Simulation summary

the aqueous cleavage of the In-O bond of In(OH)2(H2O)-OGa(OH)2(H2O) (a cluster model of an oxide of In, Ga, Zn or Sn, such as IGZO or ITO) by F⁻ (3 further explicit waters, etchant at 1 mol/L, a path on which the metal first binds the new group) was studied in PBE0-D3(BJ)/SMD//B3LYP-D4 (remark: this method missed its lab check; the metal has fewer neighbors than in many solids, so may react far more easily than its film; the metal may hold too few waters; ωB97M-V's barriers on metals are below measured ones; forms with a further bridge, which can be much lower, were left out), where its ΔG‡ at 25 °C (maximum rise in G from the reactants or any prior minimum) equals 26.7 kJ/mol and its base-10 logarithm of the per-bond Eyring rate in s⁻¹ at 25 °C and an etchant concentration of 1 mol L⁻¹ equals 8.1.

the reaction Hf(cyclo[CCHCHCHCH])Cp(NH)Cl* → Hf(cyclo[CCHCHCHCH])Cp(NH)* + Cl* on Hf/N-terminated HfN(100) was studied in rev-vdW-DF2 (remark: this method missed its lab check), where its energy barrier for the surface reaction from the adsorbed initial state equals 0.94 eV.

a Si vacancy holding 2 added H near the interface of SiO2 on Si0.75Ge0.25(001) with the in-plane lattice of Si (3.5 Å into the Si0.75Ge0.25 from interface 1) was studied in HISS (remark: one site in one model; a nearby site is lower; a lower state of another sort isn't counted; includes a wider rearrangement of the stack; not checked against measurements), where its binding energy against dissociation into 2 free H atoms (positive = bound), with charge 0 conserved equals 6.42 eV, its binding energy against dissociation into 2 free H atoms (positive = bound), with charge -1 conserved equals 6.21 eV, its energy released on binding 2 free H atoms, EF = E_VBM of Si0.75Ge0.25 equals 6.42 eV and its energy released on binding 2 free H atoms, EF at mid-gap of Si0.75Ge0.25 equals 6.42 eV.

The ligand transfer F* + SiHCl(CH3)2 → Cl* + SiHF(CH3)2, which hands Cl to a top Ga atom (originally bonded to 6 F) on GaF3(01-12) surface at a six-coordinate site (2.01 nm² cell) was studied in rev-vdW-DF2//r2SCAN+rVV10 (remark: not checked against measurements), where its pre-reaction adsorption energy, negative for a bound state equals -1.03 eV, its energy of the separated products relative to the separated reactants equals -0.60 eV, its E(adsorbed products) − E(separated reactants) equals -1.68 eV and its product desorption energy equals 1.08 eV.